Computed values

TiV$_3$ (P4/nmm) by PET-MAD-S 1.6 (machine-learned potential) → heat of formation 0.0 eV per atom
Hg$_2$CdZnTe$_4$ (I$\bar{4}$) by r²SCAN+D4 → heat of formation -0.4 eV per atom
MgPtCuPb (F$\bar{4}$3m) by DFT (PBEsol) → heat of formation -0.2 eV per atom
K$_2$TlPO$_4$ (Imm2) by DFT (r2SCAN) → heat of formation -2.1 eV per atom